Calculated properties

crystal, method, result
Au–Mo bimetal interface, r2SCAN, interface energy 0.828 J/m²; work of separation 3.086 J/m²
P42/mnm RuO2(110) on Pnnm RuSb2(010), r2SCAN+rVV10, shortest distance across 2.01 Å; interface dipole 1.07 eV